Simulation summary

According to LDA, K2OsO2Br2Cl2 (Fmmm) has a mean electronic relative permittivity of 3.800 and a long-wavelength refractive index (mean over directions) of 1.949.
At the PBEsol level, defect stannite zinc selenogallate (I$\bar{4}$2m) (remark: doubtful) shows a mean electronic relative permittivity of 8.200 and a long-wavelength refractive index (mean over directions) of 2.864.
According to PBEsol, YInSe$_{3}$ (Pnma) (remark: doubtful) has a mean electronic relative permittivity of 11.43 and a long-wavelength refractive index (mean over directions) of 3.381.
According to AM05, NaAlPH (P6$_{3}$mc) has a mean electronic relative permittivity of 5.858, a long-wavelength refractive index (mean over directions) of 2.420 and a birefringence (extraordinary less ordinary index) of -0.407.
At the r2SCAN level, AgZnVO$_{4}$ (I$\bar{4}$) shows a mean electronic relative permittivity of 3.901, a long-wavelength refractive index (mean over directions) of 1.975 and a birefringence (extraordinary less ordinary index) of 0.095.
At the EV93 level, SrCa3O4 (Pm-3m) shows a mean electronic relative permittivity of 3.662, a long-wavelength refractive index (mean over directions) of 1.914 and a birefringence (extraordinary less ordinary index) of 0.000.
According to PBEsol, MgBeGe$_{2}$As$_{4}$ (I$\bar{4}$) (remark: doubtful) has a mean electronic relative permittivity of 13.67 and a long-wavelength refractive index (mean over directions) of 3.697.
At the PBEsol level, Au$_{3}$TaSSe$_{3}$ (R3m) (remark: doubtful) shows a mean electronic relative permittivity of 8.381 and a long-wavelength refractive index (mean over directions) of 2.895.
According to PBEsol, BeCd$_{3}$Te$_{3}$Se (R3m) (remark: doubtful) has a mean electronic relative permittivity of 8.422 and a long-wavelength refractive index (mean over directions) of 2.902.
At the EV93 level, LiLa2C3O9F (P-6m2) shows a mean electronic relative permittivity of 3.114, a long-wavelength refractive index (mean over directions) of 1.765 and a birefringence (extraordinary less ordinary index) of -0.187.
At the r2SCAN level, CsSrInI$_{6}$ (P312) shows a mean electronic relative permittivity of 3.142 and a long-wavelength refractive index (mean over directions) of 1.773.
According to r2SCAN+D3(BJ), MgIn$_{2}$Se$_{3}$S (P1) has a mean electronic relative permittivity of 5.596 and a long-wavelength refractive index (mean over directions) of 2.365.
At the PBEsol level, BaCu$_{2}$Se$_{2}$ (I4$_{1}$/amd) shows a mean electronic relative permittivity of 6.573 and a long-wavelength refractive index (mean over directions) of 2.564.
At the r2SCAN level, BaSnPbO$_{3}$ (Cc) shows a mean electronic relative permittivity of 5.172 and a long-wavelength refractive index (mean over directions) of 2.274.
At the PBEsol level, K$_{3}$InNb$_{2}$O$_{8}$ (P$\bar{3}$m1) shows a mean electronic relative permittivity of 3.325 and a long-wavelength refractive index (mean over directions) of 1.823.
According to PBEsol, ordered Mg$_{0.25}$Cd$_{0.5}$Zn$_{0.25}$Se (Pm) (remark: doubtful) has a mean electronic relative permittivity of 6.686 and a long-wavelength refractive index (mean over directions) of 2.586.
According to PBEsol, ZnInAlTe$_{4}$ (I$\bar{4}$) (remark: doubtful) has a mean electronic relative permittivity of 9.629, a mean lattice thermal conductivity at 300 K of 3.322 W/(m K), a lattice thermal conductivity across the c axis at 300 K of 3.064 W/(m K), a lattice thermal conductivity along the c axis at 300 K of 3.839 W/(m K), a mean lattice thermal conductivity at 300 K with a single isotope of each element of 3.372 W/(m K) and a long-wavelength refractive index (mean over directions) of 3.103.
According to r2SCAN, ordered CsAuZn$_{0.5}$Hg$_{0.5}$Te$_{2}$ (C222) has a mean electronic relative permittivity of 6.206 and a long-wavelength refractive index (mean over directions) of 2.491.
According to PBEsol, K2HfF4BrCl (Cm) has a mean electronic relative permittivity of 2.482 and a long-wavelength refractive index (mean over directions) of 1.575.
According to PBEsol, ZrPdGe (F$\bar{4}$3m) (on the lattice of TiPdGe) (remark: doubtful) has a mean electronic relative permittivity of 18.00 and a long-wavelength refractive index (mean over directions) of 4.243.
At the PBEsol level, BaSrScSbO$_{6}$ (Cm) shows a mean electronic relative permittivity of 4.450 and a long-wavelength refractive index (mean over directions) of 2.110.
At the GAM level, La$_{2}$Y$_{2}$O$_{4}$TeSe (Amm2) (+1% biaxial strain in the (001) plane) shows a mean electronic relative permittivity of 7.016 and a long-wavelength refractive index (mean over directions) of 2.649.
According to r2SCAN, RbBrF2 (P63/mmc) (+2.25% shear strain between [0001] and [1-100]) has a mean electronic relative permittivity of 2.111 and a long-wavelength refractive index (mean over directions) of 1.453.
According to PBEsol, Ba$_{2}$CuAgO$_{8}$ (P1) (remark: doubtful: it relaxed to a cell whose proportions differ from the given one's by over 8%) has a mean electronic relative permittivity of 6.938 and a long-wavelength refractive index (mean over directions) of 2.634.